First-principles data

compound & space group & system & method & remark & result \\
\hline
zinc-blende GeSi & - & Co-for-Ge substitution, ordered approximant, zero net defect charge, unpaired electrons: 1 & HSE06 (partly with r2SCAN force constants) + T-matrix & not checked against measurements; leaves out scattering by the defect's spin or reorientation; rough, as its electronic state depends on the k-points; the real, disordered material conducts heat much less well & lowest resonant phonon-scattering frequency, sharp or broad, from the scattering phase shifts 1.8 THz \\
reaction AlH(acac)* → Al(acac)* + H* on Al-terminated NiAl(100) & - & acac: acetylacetonate & optB88-vdW//rev-vdW-DF2 & this method puts whole depositions too far uphill & reaction energy for separately adsorbed reactants and products 0.29 eV \\
pristine platinum (111) substrate & - & surface Pt atom (bonded to 9 Pt, and to W of the adsorbate; 0.1 Å above the adsorbate-free surface's top heavy atom; one of 3 alike) beside the adsorbed product of the step WCl4* → WCl3* + Cl* (earlier: WCl5 dissociates at its bond to Cl), θ = 0.94 nm⁻² & r2SCAN+rVV10 & the program warned about the relaxation's electronic state; the product may have lower forms & shortest Pt-Pt bond distance 2.70 Å; longest Pt–Pt bond 2.88 Å; substrate–adsorbate bond distance d(Pt–W) 2.55 Å \\
cubic La2O3 & Ia-3 & Nb on La's site, on the 24d site with 6 O neighbours at a mean 2.45 Å & r2SCAN with HSE06 band edges & a charge may not be stable & lowest stable charge state -2 e \\